Computed values

Si(111), with one F on each top Si atom, etch step (*Si)3SiF + H(g) → (*Si)2SiHF + *Si• (H• breaking the Si-Si back bond), 1.15 nm² cell / HSE06-D3(BJ)//r²SCAN+rVV10 with a ωB97M-V cluster correction (remark: r2SCAN+rVV10 missed its lab check on barriers; its electronic state is in doubt; semilocal DFT tends to lower or remove radicals' barriers; the saddle may be that of another motion) / reverse barrier: 0.96 eV